{"formula": "amorphous In-Ga mixed oxide with a molar In-to-Ga ratio of 1:5", "case": "O atom (bonded to 1 In and 3 Ga; 2.67 Å from the defect) at an O vacancy holding one H (charge -1; as H on metal; the missing O was bonded to 1 In and 2 Ga; nearest metals Ga at 1.9 Å, In at 2.0 Å, Ga at 2.4 Å, Ga at 3.4 Å and Ga at 3.6 Å)", "xc": "r2SCAN", "remark": "such values missed their lab check; a learned potential made the glass; metals trap two of the electrons, and in HSE06 such forms are almost never as stable as charge +1; the sign means little, as η is near 1", "¹⁷O quadrupole coupling constant (C_Q) [MHz]": 2.95, "electric-field-gradient (EFG) asymmetry η": 0.94}
{"formula": "bare wurtzite ZnO(10-10)", "case": "surface O atom (bonded to 3 Zn, and to Mo of the adsorbate; 0.1 Å above the adsorbate-free surface's top heavy atom; O-Zn 2.00 to 2.10 Å, O-adsorbate Mo 2.10 Å) beside the adsorbed product of the step MoO2Cl2 → MoO2Cl* + Cl*, coverage 0.75 per nm²", "xc": "HSE06 ΔSCF on r2SCAN+rVV10 geometries", "remark": "its lab check passed, but had no case like this; the product may have lower forms", "E_B(O 1s) (adsorbate-free surface E_vac = 0, calibrated to one experimental line) [eV]": 535.83, "O 1s chemical shift referenced to the substrate's own O 1s line [eV]": 0.46}
{"formula": "BaPb3", "sg": "R-3m", "case": "r2SCAN lattice parameters and atomic positions", "xc": "r2SCAN+SOC", "Sharvin conductance per unit area through the (0001) plane [×10¹⁵ S/m²]": 0.292, "Sharvin conductance per unit area through the (10-10) plane [×10¹⁵ S/m²]": 0.199, "Sharvin conductance per unit area through the (11-20) plane [×10¹⁵ S/m²]": 0.197, "Sharvin conductance per unit area through the (10-11) plane [×10¹⁵ S/m²]": 0.204}
{"formula": "CH3-terminated amorphous SiO2 (4.1 Si-CH3 nm⁻²)", "case": "C atom (in a molecule with no bond to the surface; bonded to O and Co; one of 6 alike) of intact adsorbed dicobalt hexacarbonyl tert-butylacetylene, θ = 0.69 nm⁻²", "xc": "HSE06 ΔSCF on r2SCAN+rVV10 geometries", "remark": "not checked against measurements; one small patch, and a learned potential made the glass; less sure, as electrons probably drifted into a level that the hole pulls down", "core-level C 1s binding-energy shift (relative to C bonded to O and Co in gaseous CCTBA) [eV]": -0.84}